First-principles data

Crystal	Space group	Case	Theory	Remark	Result
GaBAs2	R3m	+3% biaxial strain in the (0001) plane	DFT (PBEsol)	doubtful	elastic strain energy 18.52 meV per atom
V3Mn3Sn2	Pm	+2% uniaxial strain along [010], other dimensions held	MACE-MPA-0 (machine-learned potential)	-	elastic strain energy 3.303 meV per atom; axial stress under uniaxial loading (tensile positive) 3.479 GPa
InGaAl2N4	Cm	+2.4% uniaxial strain along [010], other dimensions held	DFT (PBEsol)	-	elastic strain energy 6.267 meV per atom; axial stress under uniaxial loading (tensile positive) 7.123 GPa
InGaAlN3	P3m1	+3.6% uniaxial strain along [0001], other dimensions held	PET-MAD-S 1.6 (machine-learned potential)	-	elastic strain energy 16.85 meV per atom; axial stress under uniaxial loading (tensile positive) 11.89 GPa